[HSE06] Sr3Zr2O7 (Fmm2): calculated min. direct gap = 5.13 eV, calculated Eg^SOC = 4.83 eV, theoretical density = 5.19 g/cm^3, signed distance to the hull of all other phases (positive above) = 33 meV atom⁻¹
[the study of a defect (r2SCAN, against HSE06's band edges)] GaTaO4 (Pnc2), substitutional Pd on the Ga site (Pd(Ga)): defect formation energy (DFE) with EF at the center of the band gap, under defect-favoring growth conditions = 1.27 eV